| formula | space group | system | method | result | expt. |
|---|---|---|---|---|---|
| Sc5Co2C7 | Cmmm, orthorhombic | - | GGA-PBE | a-axis lattice constant 7.450 Å; lattice constant b 13.18 Å; lattice parameter c 3.287 Å | - |
| InGaNAs | R3m, rhombohedral | +2.4% equibiaxial strain in (0001) | GGA-PBE | a-axis lattice constant 3.802 Å; lattice parameter c 19.49 Å; density ρ 5.583 g/cc; avg. NN distance rNN 2.277 Å; minimum first-shell distance around As 2.507 Å; longest As bond length in the first coordination shell 2.570 Å | - |
| CsTlCl3 | Fm-3m, cubic | uniaxial strain ∥ [111]: +2% | r²SCAN | a-axis lattice constant 11.19 Å; density ρ 4.212 g/cc; avg. NN distance rNN 2.906 Å; minimum first-shell distance around Cl 2.608 Å; longest Cl bond length in the first coordination shell 2.608 Å; avg. transverse strain εT -0.827 % | - |
| Zn2InAlO5 | P6_3/mmc, hexagonal | - | r²SCAN | a-axis lattice constant 3.249 Å; lattice parameter c 22.34 Å; density ρ 5.732 g/cc; avg. NN distance rNN 1.947 Å | a = 3.295, c = 22.56 Å ((1,2)-type) |